With PBEsol on HSE06 geometries, we obtain for a nearest-neighbor W_Hf–Sr_Hf pair in monoclinic HfO2 (P21/c, no. 14) (charge -2, spin 1, about C1 symmetry, nucleus: O with 2 Hf at 2.04 to 2.09 Å and 1 W at 2.08 Å, 2.08 Å from the atom with the most spin) an isotropic ¹⁷O hyperfine constant A_iso of 3.10 MHz, a ¹⁷O anisotropic HFCC A_aniso (A∥ = A_iso + 2A_aniso) of -2.31 MHz, a quadrupolar coupling constant χ of oxygen-17 of -2.82 MHz and a spin density integrated over the atom's Voronoi cell of 0.083 electrons.